First-principles data

Al1 As1 In2 N2 (100) in No. 44, slab thickness = 9.2 Å by DFT-r2SCAN -> theoretical band-gap energy 0.8 eV
O3 Ti1 V1 in No. 161 by DFT-HSE06 -> theoretical maximum gap around the Fermi energy 1.038 eV, theoretical energy gap between occupied and unoccupied states 1.038 eV, highest spin magnetic moment among all atomic sites 2.299 Bohr magnetons